According to HSE06, an O vacancy holding two H in amorphous In-Ga oxide (In:Ga = 1:1) (remark: a learned potential made the glass; not checked against measurements) has a site-to-site standard deviation of the lowest H hopping barrier, metal-to-metal hops, q = 0 of 0.50 eV and a s.d. among sites of the barrier for the easiest single hop taking two metal-bound hydrogen atoms to one metal-bound hydrogen atom and an OH group (defect charge 0) of 0.09 eV.